First-principles data

With rev-vdW-DF2, we obtain for HfBr4 adsorbed on Hf/N-terminated HfN(100) a nearest-neighbour Hf_ads–N_surf distance of 2.14 Å, a minimum Hf-Hf bond length between adsorbate and surface of 3.18 Å, a nearest-neighbour Br_ads–Hf_surf distance of 2.76 Å and a Hf–Br bond length in the adsorbate of 2.66 Å.